DFT results

HSE06 ΔSCF on r2SCAN+rVV10 geometries run on bare Si(100) p(2×2) surface with tilted dimers, S atom (in OS; bonded to O, and to Si of the surface) of reacted SOCl2 (split into OS (on Si) and 2 × Cl (on Si)), coverage 0.85 per nm² (remark: not checked against measurements; other products may be lower; less sure, as electrons probably drifted into a level that the hole pulls down) finished: S 2p3/2 XPS chemical shift with respect to S bound to O and 2 Cl in gas-phase SOCl2 = -6.75 eV
PBEsol ΔSCF on r2SCAN+rVV10 geometries run on bare, unpassivated (110) NiAl, S atom (in F3S; bonded to 3 F, and to Ni of the surface) of reacted SF6 (split into F3S (on Ni) and 3 × F (on Al)), coverage 1.08 per nm² (remark: not checked against measurements; other products may be lower) finished: E_B(S 2p3/2) + Φ(adsorbate-free surface) − E_B(S 2p3/2 of S bonded to 6 F in gas-phase SF6) = -7.52 eV
r2SCAN ΔSCF on r2SCAN+rVV10 geometries run on p(2×1)-O/Mo(110) (0.5 ML, threefold hollow), S atom (in CH3O3S; bonded to 3 O and C) of reacted MeSO3H (split into CH3O3S (on Mo) and H (on O)), coverage 0.89 per nm² (remark: not checked against measurements; other products may be lower) finished: core-level S 2p3/2 binding-energy shift (relative to S bonded to 3 O and C in gaseous MeSO3H, after adding the adsorbate-free surface's work function) = -1.07 eV, initial-state part of the S 2p3/2 shift (relative to S bonded to 3 O and C in gaseous MeSO3H, after adding the adsorbate-free surface's work function) = 1.46 eV, final-state (screening) part of the S 2p3/2 shift (relative to S bonded to 3 O and C in gaseous MeSO3H, after adding the adsorbate-free surface's work function) = -2.53 eV
r2SCAN ΔSCF on r2SCAN+rVV10 geometries run on hydroxylated monoclinic HfO2(-111) surface (2.3 terminal OH/nm², 2.3 bridging OH/nm²), S atom (bonded to H and C, and to Hf of the surface; donating an H bond to O) of intact adsorbed BuSH, coverage 0.76 per nm² (remark: not checked against measurements) finished: core-level S 2p3/2 binding-energy shift (relative to S bonded to H and C in gaseous BuSH) = -0.81 eV, initial-state part of the S 2p3/2 shift (relative to S bonded to H and C in gaseous BuSH) = 0.75 eV, final-state (screening) part of the S 2p3/2 shift (relative to S bonded to H and C in gaseous BuSH) = -1.56 eV
PBEsol ΔSCF on r2SCAN+rVV10 geometries run on bare (0001)-oriented ruthenium surface, S atom (bonded to 3 Ru of the surface) of reacted COS (split into CO (on Ru) and S (on Ru)), coverage 0.99 per nm² (remark: not checked against measurements; other products may be lower) finished: S 2p3/2 binding energy plus the adsorbate-free surface's work function minus the 2p3/2 binding energy of S bonded to C in gaseous COS = -3.84 eV
PBEsol ΔSCF on r2SCAN+rVV10 geometries run on amorphous SiO2 with 4.1 OH per nm², S atom (in a molecule with no bond to the surface; bonded to H and C; accepting an H bond from O, donating an H bond to O) of intact adsorbed PhSH, coverage 0.69 per nm² (remark: not checked against measurements; one small patch, and a learned potential made the glass; the surface is metastable, as it has a lower form) finished: core-level S 2p3/2 binding-energy shift (relative to S bonded to H and C in gaseous PhSH) = -0.36 eV
r2SCAN ΔSCF on r2SCAN+rVV10 geometries run on bare, unpassivated (110) RuAl, S atom (bonded to 2 Ru and Al of the surface) of reacted H2S (split into S (on Al and Ru) and 2 × H (on Ru)), coverage 1.00 per nm² (remark: not checked against measurements; other products may be lower) finished: E_B(S 2p3/2) + Φ(adsorbate-free surface) − E_B(S 2p3/2 of S bonded to 2 H in gas-phase H2S) = -4.36 eV, initial-state contribution to ΔCEBE(S 2p3/2) w.r.t. S bonded to 2 H in an isolated H2S molecule, with the work function φ of the adsorbate-free slab added = 0.45 eV, relaxation contribution to the S 2p3/2 chemical shift relative to S bonded to 2 H in the free H2S molecule, after addition of the adsorbate-free substrate's work function = -4.81 eV
HSE06 ΔSCF on r2SCAN+rVV10 geometries run on a-Al2O3 with OH coverage of 7.2 nm⁻², S atom (bonded to O of the surface; accepting 2 H bonds from O) of adsorbed atomic S, coverage 0.90 per nm² (remark: not checked against measurements; one small patch, and a learned potential made the glass; the surface is metastable, as it has a lower form; at best metastable, as a reacted form is lower; less sure, as electrons probably drifted into a level that the hole pulls down) finished: S 2p3/2 binding energy shift relative to S bonded to 2 H in gas-phase H2S = -2.61 eV
PBEsol ΔSCF on r2SCAN+rVV10 geometries run on (2×2)-O_fcc/Ir(111) at θ_O = 0.25, S atom (bonded to 3 Ir of the surface) of adsorbed atomic S, coverage 0.98 per nm² (remark: not checked against measurements) finished: E_B(S 2p3/2) + Φ(adsorbate-free surface) − E_B(S 2p3/2 of S bonded to 2 H in gas-phase H2S) = -2.31 eV